First-principles data

formula	symmetry	method	volumetric cohesive energy E_coh/V calculated with diffusion QMC [eV/Å³]
Be₄SiN₄	#8	derived from r2SCAN and from diffusion Monte Carlo on cohesion (with LDA's fixed nodes)	0.727
MgB2O4	P21/c	derived from r2SCAN and from diffusion Monte Carlo on cohesion (with LDA's fixed nodes)	0.794
yttrium metaborate (YB₃O₆)	#72	derived from r2SCAN and from diffusion Monte Carlo on cohesion (with LDA's fixed nodes)	0.715